Formula; Space group; Theory; Result
rubidium neodymium protactinium selenide (Rb2Nd2PaSe6); C2/m, monoclinic; r2SCAN+rVV10; "net moment without 4f moments 1 μB per formula unit; magnetisation without 4f moments 0.031 T"
strontium dysprosium molybdenum oxide (Sr2DyMoO6); P2_1/c, monoclinic; r2SCAN+U; "net moment without 4f moments 1 μB per formula unit; magnetisation without 4f moments 0.084 T"
thulium nickel boride (Tm2Ni21B6); Fm-3m, cubic; r²SCAN; "net moment without 4f moments 1.01 μB per formula unit; magnetisation without 4f moments 0.040 T; spin polarisation at Fermi level percent without 4f moments -12"
SmFe4Al8 intermetallic; I4/mmm, tetragonal; r²SCAN; "net moment without 4f moments 7.22 μB per formula unit; magnetisation without 4f moments 0.44 T; spin polarisation at Fermi level percent without 4f moments -43"